{"formula": "zinc blende boron monophosphide", "sg": "F-43m", "case": "interstitial Si (Si_i), uncharged", "xc": "r²SCAN", "Si self-force constant along the softest principal axis [eV/Å²]": 8.2, "middle eigenvalue of the on-site force-constant matrix of Si [eV/Å²]": 15.2, "on-site force constant of Si along the stiffest direction [eV/Å²]": 31.9}
{"formula": "zinc-blende AlAs", "sg": "F-43m", "case": "interstitial Si, charge +2", "xc": "GGA-PBEsol", "Si self-force constant (same in all directions) [eV/Å²]": 4.8}
{"formula": "B3 aluminum monophosphide", "case": "Si-on-P substitution (Si_P), in the q = -1 charge state", "xc": "r²SCAN", "Si self-force constant (same in all directions) [eV/Å²]": 13.4}
{"formula": "ZnInGaO4", "sg": "R3m", "case": "Si on Zn's site, ordered model, charge +2", "xc": "r²SCAN", "Si self-force constant along the softest principal axis [eV/Å²]": 34.8, "middle eigenvalue of the on-site force-constant matrix of Si [eV/Å²]": 39.7, "on-site force constant of Si along the stiffest direction [eV/Å²]": 39.7}
{"formula": "zinc blende indium monoarsenide", "sg": "F-43m", "case": "Si-on-As substitution (Si_As), in the q = -1 charge state", "xc": "r²SCAN", "remark": "the host's gap nearly or wholly closes in this functional", "Si self-force constant (same in all directions) [eV/Å²]": 10.7}